Computed values

With HSE06 on r2SCAN+rVV10 geometries, we obtain for the non-polar Pbcn phase of HfO2 with 9.38% of the cations replaced by Al and 9.38% by V (0 GPa, Hf26Al3V3O64 quasirandom supercell, single configuration) (remark: not checked against measurements) a HOMO energy relative to the polar Pca2_1 phase, anion-aligned of -0.11 eV and a conduction band edge relative to that of the polar Pca21 phase, with levels aligned at the anions of 0.21 eV. With HSE06 on r2SCAN+rVV10 geometries, we obtain for (La, W)-codoped t-ZrO2 (P42/nmc) with dopants on 12.5% and 6.25% of cation sites, respectively (0 GPa, Zr26La4W2O64 quasirandom supercell, single configuration) (remark: not checked against measurements; the tetragonal cell is distorted, and is tetragonal only on average) a HOMO energy relative to the polar Pca2_1 phase, anion-aligned of -0.07 eV and a conduction band edge relative to that of the polar Pca21 phase, with levels aligned at the anions of 0.40 eV. Calculations on (Sr, Nb)-codoped t-HfO2 (P42/nmc) with dopants on 6.25% and 12.5% of cation sites, respectively (0 GPa, Hf26Nb4Sr2O64 quasirandom supercell, single configuration) with HSE06 on r2SCAN+rVV10 geometries (remark: not checked against measurements; the tetragonal cell is distorted, and is tetragonal only on average) yield a HOMO energy relative to the polar Pca2_1 phase, anion-aligned of -0.02 eV and a conduction band edge relative to that of the polar Pca21 phase, with levels aligned at the anions of 0.23 eV. Calculations on Hf0.5Zr0.5O2 + 6.25 at.% La + 3.12 at.% W (cation basis), orthorhombic Pbca, antipolar (0 GPa, Zr15Hf14La2WO64 quasirandom supercell, single configuration) with HSE06 on r2SCAN+rVV10 geometries (remark: not checked against measurements) yield a HOMO energy relative to the polar Pca2_1 phase, anion-aligned of -0.04 eV and a conduction band edge relative to that of the polar Pca21 phase, with levels aligned at the anions of -0.09 eV. With HSE06 on r2SCAN+rVV10 geometries, we obtain for tetragonal ZrO2 (P42/nmc) with cation sites 6.25% occupied by La and O sites 1.56% vacant for compensation and 3.12% vacant uncompensated (0 GPa, Zr30La2O61 quasirandom supercell, single configuration) (remark: not checked against measurements) a HOMO energy relative to the polar Pca2_1 phase, anion-aligned of -0.47 eV and a conduction band edge relative to that of the polar Pca21 phase, with levels aligned at the anions of 0.34 eV. Calculations on HfO2 + 9.38 at.% Sc + 9.38 at.% V (cation basis), orthorhombic Pbca, antipolar (0 GPa, Hf26Sc3V3O64 quasirandom supercell, single configuration) with HSE06 on r2SCAN+rVV10 geometries (remark: not checked against measurements) yield a HOMO energy relative to the polar Pca2_1 phase, anion-aligned of -0.09 eV and a conduction band edge relative to that of the polar Pca21 phase, with levels aligned at the anions of 0.03 eV. Calculations on Y-Mo co-doped m-ZrO2 (P21/c), 6.25 cat% Y and 3.12 cat% Mo (0 GPa, Zr29Y2MoO64 quasirandom supercell, single configuration) with HSE06 on r2SCAN+rVV10 geometries (remark: not checked against measurements) yield a HOMO energy relative to the polar Pca2_1 phase, anion-aligned of -0.01 eV and a conduction band edge relative to that of the polar Pca21 phase, with levels aligned at the anions of -0.08 eV. Calculations on HfO2 + 6.25 at.% Sr + 6.25 at.% W (cation basis), orthorhombic Pbca, antipolar (0 GPa, Hf28Sr2W2O64 quasirandom supercell, single configuration) with HSE06 on r2SCAN+rVV10 geometries (remark: not checked against measurements) yield a HOMO energy relative to the polar Pca2_1 phase, anion-aligned of 0.08 eV and a conduction band edge relative to that of the polar Pca21 phase, with levels aligned at the anions of -0.14 eV.